With r²SCAN-L, we obtain for AlGaS2Se in Cc a volume of 25 Å³/atom.
With HSE06, we obtain for a neutral Li vacancy (V_Li) (site 5 of 5) in Li8TeSe3O16 in P2, no. 3 (28-site supercell) (remark: doubtful: the cell, or its vacuum, may be too small for this result) a mean outward shift of the defect site's first shell of neighbours of 0.086 Å and a largest shift of a host atom of 0.197 Å.
With HSE06, we obtain for MgSbSe2Br in C2/m, no. 12 an energy of formation of -0.9 eV/atom.
With PBEsol, we obtain for TiW2NbO8 in Imm2, no. 44 a bulk modulus of 262 GPa.
With HSE12s, we obtain for the (11-20) surface of GaB3N3P in P3m1 (5.8 Å film) a computed band gap of 1.8 eV.
With r2SCAN, we obtain for a neutral Al vacancy (next to 6 Al, 3 Mo and 3 Nb) in Nb2MoAlC2 in P3m1 (48-atom cell, from the pure elements) (remark: doubtful) a defect formation energy of 2.2 eV.
Calculations on a Cu atom occupying a Pd lattice site (Cu_Pd) (site 2 of 3) in Zr3Pd4 in R-3, no. 148 (1 of 16 replaced) with PBEsol yield a substitution energy of 1.2 eV.
Calculations on a neutral Sn vacancy (V_Sn) in Cd3SnTe4 in I-42m, no. 121 (32-atom cell, chemical potentials of the pure elements) with PBEsol (remark: doubtful) yield a defect formation energy of 0.2 eV.